Q: What does HSE06 hybrid DFT give for the strontium platinum iodide Sr$_{3}$PtI$_{4}$ [P6$_{3}$/m]?
A: The computed electronic band gap is 0.29 eV.

Q: What does r2SCAN meta-GGA give for Ra2GdBiO6 [P4/mmm]?
A: The formation energy is -2.48 eV atom⁻¹.